First-principles data

L12 Mg3In (space group Pm-3m) (r2SCAN structure) was studied in r²SCAN, where its ballistic conductance per unit area across the (001) plane equals 0.764 ×10¹⁵ S/m², its ballistic conductance per unit area across the (110) plane equals 0.783 ×10¹⁵ S/m² and its ballistic conductance per unit area across the (111) plane equals 0.778 ×10¹⁵ S/m².
Within a collision-limit estimate on ωB97M-V//PBE0-D3(BJ), the gas-phase reaction Pt(CO)3(py) → Pt(CO)2(py) + CO (py: pyridine) (remark: not checked against measurements; at the collision or kT/h limit) is found to have a log10 of the upper limit to the high-pressure-limit rate constant (s⁻¹) at 400 °C of 13.1.